Calculated properties

Q: What does PBEsol on HSE06 geometries give for O-site C complexed with Ga-site Li in β-Ga2O3 (charge +1, spin 1/2, on the Ga site with 6 O at a mean 2.00 Å and the O site with 4 Ga at a mean 2.01 Å, about Cs symmetry, nucleus: Ga with 4 O at 1.82 to 1.90 Å, 2.94 Å from the atom with the most spin, mean of 2 alike) (remark: this charge is never the stable one; the isotropic part lacks core polarization)?
A: The isotropic ⁶⁹Ga hyperfine coupling a is 182 MHz and the axial ⁶⁹Ga hyperfine coupling b (A∥ = a + 2b) is 6.83 MHz.

Q: What does PBEsol on HSE06 geometries give for Al on Ga's site next to Fe on Ga's site in wurtzite GaN (P63mc) (charge 0, spin 5/2, about C1 symmetry, nucleus: Ga with 4 N at 1.94 to 1.95 Å, 3.18 Å from the atom with the most spin, the lower in isotropic coupling's size of 2 such) (remark: the isotropic part lacks core polarization)?
A: The isotropic ⁶⁹Ga hyperfine coupling a is 9.63 MHz and the axial ⁶⁹Ga hyperfine coupling b (A∥ = a + 2b) is 1.25 MHz.

Q: What does r²SCAN on HSE06 geometries give for As-site Si complexed with the As vacancy in cubic GaAs (charge +1, spin 1/2, about Cs symmetry, nucleus: Ga with 3 As at 2.40 Å, 4.34 Å from the atom with the most spin, mean of 2 alike) (remark: this charge is never the stable one; the isotropic part lacks core polarization; in a test radical the isotropic part was over 25% off the all-electron value)?
A: The isotropic ⁶⁹Ga hyperfine coupling a is 23.4 MHz and the axial ⁶⁹Ga hyperfine coupling b (A∥ = a + 2b) is 12.9 MHz.